Computed values

crystal, symmetry, case, functional, calculated direct band gap [eV]
monoclinic ordered Al0.25In0.75N, "Cm, monoclinic", -2.25% biaxial strain parallel to (010), hybrid DFT (HSE06), 1.641